Calculated properties

amorphous InGaZnO4, O atom (bonded to 2 In and 1 Ga at 1.87 to 2.24 Å), defect-free, quenched sample 3 by HSE06 on r²SCAN geometries (remark: such values missed their lab check; a learned potential made the glass) → NQCC C_Q for ¹⁷O 6.11 MHz